DFT results

Crystal  Symmetry  Method  Remark  Formation energy [eV per atom]
tetragonal LaOs2Hg2C  P4/mmm  OFR2  -  0.08
monoclinic CaLaAgSe3  P2_1/m  WC  doubtful: it includes the strain energy of another functional's geometry  -1.49
orthorhombic RuIrNi2Al4  Pmm2  r2SCAN  -  -0.82
monoclinic C2H10N2OSe3W  P2_1/c  rVV10  -  -0.40